Calculated properties

rhombohedral ordered Hg0.8Zn0.2S0.2Se0.8 (No. 160), in the Cd4ZnSSe4 lattice by HSE06 → calculated lowest direct bandgap 0.189 eV
orthorhombic AlGa3BSb5 (No. 44) by r2SCAN → bulk elastic modulus 60 GPa
tetragonal InAgSiSe4 (No. 82) by MS1 → conduction-band effective mass 0.21 m_0
TiVInC (P63mc) by r2SCAN → ρ(300 K) 45.8 uOhm cm
trigonal TiTa2Si3C6 (No. 156) by r2SCAN → density of states N(E) averaged over approximately EF ± 0.4 eV 0.290 states/eV per atom
Al4PAs2Sb (R3m) by PBEsol → average volume per atom 23.8 Å³ per atom
tetragonal Co3V2 (No. 139) by PBEsol → average volume per atom 11.1 Å³ per atom
triclinic Au2BaSiS3Se (No. 1) by HSE06 → calculated lowest direct bandgap 2.222 eV
tetragonal MoBaO4, under uniaxial strain of +2.4% in the [100] direction by r2SCAN → static dielectric constant 9.5 [observed: unstrained MoBaO4 (I41/a): static permittivity = 9.3 (ceramic, microwave frequency)]
monoclinic ScAcLi4Na2P4 (No. 12) by HSEsol → bulk elastic modulus 53 GPa
YAlSi2 (P-3m1) by HSE06 (remark: doubtful) → density of states N(E) averaged over approximately EF ± 0.2 eV 0.275 states/eV per atom
orthorhombic ordered ScSBr0.5I0.5 (No. 25) by LDA → average volume per atom 25.5 Å³ per atom
cubic TaFePbSrO6 (No. 216) by LDA+SOC (remark: not the ground state) → density of states N(E) averaged over approximately EF ± 0.2 eV 0.317 states/eV per atom, maximum local spin moment 3.633 μB, largest single-atom μ_orb (magnitude) 0.047 μB
tetragonal CHN (No. 107), at a pressure of 4.5 GPa by HSE06+D3 → average volume per atom 10.1 Å³ per atom
trigonal AlGa2PSb2 (No. 156), (10-10)-plane biaxial strain: -1% by WC → density of states N(E) averaged over approximately EF ± 0.2 eV 0.043 states/eV per atom
tetragonal Sn2Hf2O (No. 123) by MACE-MPA-0 (machine-learned potential) → bulk elastic modulus 101 GPa
hexagonal VMoTe4 (No. 187), under uniaxial strain of -1.5% in the [1-100] direction by rVV10 → average volume per atom 26.5 Å³ per atom
RbCuS (P63/mmc) by PET-OMat-S (machine-learned potential) → bulk elastic modulus 40 GPa
NaCaLaH6 (P3) by PET-MAD-S 1.6 (machine-learned potential) → bulk elastic modulus 38 GPa
tetragonal Cu2LuLaO2Se2 (No. 99), (100) in-plane biaxial strain of +2%, no out-of-plane cell relaxation by r2SCAN → strain energy 8.187 meV atom⁻¹, average in-plane stress (tensile positive) 3.693 GPa
cubic ordered Ga0.25Al0.75As (No. 215), (001)-plane biaxial strain: +1.5% by r2SCAN → average volume per atom 23.2 Å³ per atom
rhombohedral Mo3C2P (No. 155) by LDA → density of states N(E) averaged over approximately EF ± 0.4 eV 0.291 states/eV per atom, mixing energy relative to MoP and MoC in the P-6m2 structure 214.6 meV atom⁻¹
cubic Ba2Sb (No. 225) by HSE06 → average volume per atom 46.5 Å³ per atom
triclinic Po3Se2S4 (No. 1) by rVV10 → transverse sound velocity vt of the polycrystalline aggregate 1.679 km/s, ΘD (elastic) 183.2 K